Task: estimate the r2SCAN meta-GGA result for orthorhombic AlMg<sub>2</sub>Sc [Cmcm].
Answer: Sc 3d partial density of states at the Fermi level per eV per Sc atom 1.28 and Al 3p partial density of states at the Fermi level per eV per Al atom 0.36

Q: What does r2SCAN+rVV10 give for NbRuTe [R-3m]?
A: The Ru 4d partial density of states at the Fermi level per eV per Ru atom is 0.44, the Nb 4d partial density of states at the Fermi level per eV per Nb atom is 0.70, the Te 5s partial density of states at the Fermi level per eV per Te atom is 0.015 and the Te 5p partial density of states at the Fermi level per eV per Te atom is 0.49.

Task: estimate the r2SCAN meta-GGA result for hexagonal AlNi<sub>3</sub>MnLa [P-6m2].
Answer: La 5d partial density of states at the Fermi level per eV per La atom 0.45, La 4f partial density of states at the Fermi level per eV per La atom 0.082, Mn 3d partial density of states at the Fermi level per eV per Mn atom 0.43, Ni 3d partial density of states at the Fermi level per eV per Ni atom 0.43 and Al 3p partial density of states at the Fermi level per eV per Al atom 0.53

Q: What does r2SCAN meta-GGA give for trigonal Zn<sub>3</sub>Ni<sub>4</sub>Mn<sub>2</sub> [P-3m1]?
A: The Mn 3d partial density of states at the Fermi level per eV per Mn atom is 0.25, the Ni 3d partial density of states at the Fermi level per eV per Ni atom is 0.42 and the Zn 3d partial density of states at the Fermi level per eV per Zn atom is 0.008.

Q: What does r2SCAN meta-GGA give for tetragonal ZnPd<sub>5</sub>Se [P4/mmm]?
A: The Pd 4d partial density of states at the Fermi level per eV per Pd atom is 0.22, the Zn 3d partial density of states at the Fermi level per eV per Zn atom is 0.003 and the Se 4p partial density of states at the Fermi level per eV per Se atom is 0.38.

Task: estimate the r2SCAN+rVV10 result for BaAgAuBi2 [P21/m].
Answer: Ba 5d partial density of states at the Fermi level per eV per Ba atom 0.29, Ag 4d partial density of states at the Fermi level per eV per Ag atom 0.079, Au 5d partial density of states at the Fermi level per eV per Au atom 0.11, Bi 6s partial density of states at the Fermi level per eV per Bi atom 0.027 and Bi 6p partial density of states at the Fermi level per eV per Bi atom 0.57

Task: estimate the r2SCAN meta-GGA result for RuRhPt [Pmmn].
Answer: Ru 4d partial density of states at the Fermi level per eV per Ru atom 1.07, Rh 4d partial density of states at the Fermi level per eV per Rh atom 1.59 and Pt 5d partial density of states at the Fermi level per eV per Pt atom 0.71

Task: estimate the r2SCAN+U+rVV10 result for trigonal Mn<sub>2</sub>PbRbI<sub>8</sub> [P-3].
Answer: Pb 6s partial density of states at the Fermi level per eV per Pb atom 0.22, Pb 6p partial density of states at the Fermi level per eV per Pb atom 0.022, Mn 3d partial density of states at the Fermi level per eV per Mn atom 0.14 and I 5p partial density of states at the Fermi level per eV per I atom 0.63

Q: What does r2SCAN meta-GGA give for CrFe2Ir [I4/mmm]?
A: The Cr 3d partial density of states at the Fermi level per eV per Cr atom is 0.74, the Fe 3d partial density of states at the Fermi level per eV per Fe atom is 0.77 and the Ir 5d partial density of states at the Fermi level per eV per Ir atom is 0.46.

Q: What does r2SCAN meta-GGA give for rhombohedral CaInB<sub>2</sub>O<sub>6</sub> [R-3]?
A: The Ca 3d partial density of states at the Fermi level per eV per Ca atom is 0.040, the In 5s partial density of states at the Fermi level per eV per In atom is 0.006, the In 5p partial density of states at the Fermi level per eV per In atom is 0.019, the B 2p partial density of states at the Fermi level per eV per B atom is 0.011 and the O 2p partial density of states at the Fermi level per eV per O atom is 0.42.

Task: estimate the r2SCAN meta-GGA result for orthorhombic Al<sub>2</sub>Au<sub>3</sub> [Pnma].
Answer: Au 5d partial density of states at the Fermi level per eV per Au atom 0.061 and Al 3p partial density of states at the Fermi level per eV per Al atom 0.25

Q: What does r2SCAN meta-GGA give for cubic Au<sub>4</sub>YSb [F-43m]?
A: The Y 4d partial density of states at the Fermi level per eV per Y atom is 0.24, the Au 5d partial density of states at the Fermi level per eV per Au atom is 0.022, the Sb 5s partial density of states at the Fermi level per eV per Sb atom is 0.014 and the Sb 5p partial density of states at the Fermi level per eV per Sb atom is 0.20.